Calculated properties

r²SCAN+U+rVV10 gives hexagonal NH<sub>4</sub>Ti(C<sub>2</sub>O<sub>4</sub>)<sub>2</sub>·2H<sub>2</sub>O (space group P6<sub>4</sub>22, No. 181) an ab-plane hole mass of 22 m_e. r2SCAN gives monoclinic GaAs<sub>3</sub>O<sub>9</sub> (space group Cc, No. 9) a hole effective mass perpendicular to the bc plane of 2.3 m_e, a hole effective mass along the b axis of 17 m_e and a c-axis hole effective mass of 17 m_e. r2SCAN predicts that orthorhombic silver hexaselenohypodiphosphate (space group P2<sub>1</sub>2<sub>1</sub>2<sub>1</sub>, No. 19) has a hole effective mass along a of 0.93 m_e, a c-axis hole effective mass of 3.0 m_e and a hole effective mass along the b axis of 4.5 m_e. r2SCAN predicts that trigonal CaMgZn<sub>2</sub>H<sub>8</sub> (calcium magnesium zinc hydride) (space group P-3, No. 147) has an ab-plane hole mass of 1.1 m_e and a c-axis hole effective mass of 1.5 m_e. r2SCAN gives perovskite cadmium metastannate a c-axis hole effective mass of 1.6 m_e, a hole effective mass along a of 3.1 m_e and a hole effective mass along the b axis of 4.5 m_e. r²SCAN+rVV10 gives Li3Se8UY3 (space group R-3m) an ab-plane hole mass of 11 m_e and a c-axis hole effective mass of 29 m_e. r2SCAN gives monoclinic Na<sub>2</sub>Cu<sub>2</sub>ThSe<sub>4</sub> (sodium copper thorium selenide) (space group C2/m, No. 12) a hole effective mass along the b axis of 0.33 m_e, a hole effective mass at 10 degrees from the crystallographic a direction of 3.8 m_e and an effective mass of holes at 10° to the ab-plane normal of 12 m_e. r²SCAN+rVV10 predicts that Al(HPO4)(H2PO4)·H2O (space group P21/c) has an effective mass of holes at 10° to the c-axis of 7.5 m_e, a hole effective mass along the b axis of 8.9 m_e and a hole effective mass m<sub>h</sub>* at 10° from the (100) normal of 20 m_e. r²SCAN+rVV10 predicts that S3SrTe (space group P2_12_12_1) has a hole effective mass along a of 0.68 m_e, a c-axis hole effective mass of 0.84 m_e and a hole effective mass along the b axis of 1.6 m_e. r²SCAN+U gives orthorhombic KMnPO<sub>4</sub>·H<sub>2</sub>O (space group Pmn2<sub>1</sub>, No. 31) a hole effective mass along a of 5.4 m_e and a c-axis hole effective mass of 32 m_e. r2SCAN predicts that trigonal aluminum oxide (space group P-31c, No. 163) has an ab-plane hole mass of 3.0 m_e and a c-axis hole effective mass of 2.8 m_e. r²SCAN+rVV10 predicts that GeOSe (space group P21/c) has a c-axis hole effective mass of 2.4 m_e, a hole effective mass along the b axis of 2.5 m_e and a hole effective mass perpendicular to the bc plane of 27 m_e. r²SCAN+U+rVV10 gives V3OF11 (space group P-1) a m<sub>h</sub>* (6° from b) of 3.2 m_e and a hole effective mass m<sub>h</sub>* at 6° from the (100) normal of 28 m_e. r²SCAN+rVV10 predicts that orthorhombic Ag<sub>2</sub>MnSnSe<sub>4</sub> (silver manganese tin selenide) (space group Pmn2<sub>1</sub>, No. 31) has a hole effective mass along a of 0.41 m_e, a c-axis hole effective mass of 2.5 m_e and a hole effective mass along the b axis of 3.7 m_e. r2SCAN predicts that NaNbO3 (space group Pnma) has a hole effective mass along the b axis of 3.4 m_e, a c-axis hole effective mass of 4.9 m_e and a hole effective mass along a of 5.1 m_e. r²SCAN+U+rVV10 gives FeIBr (space group P-1) a hole effective mass at 6 degrees from the crystallographic a direction of 0.54 m_e and an effective mass of holes at 19° to the c-axis of 2.4 m_e.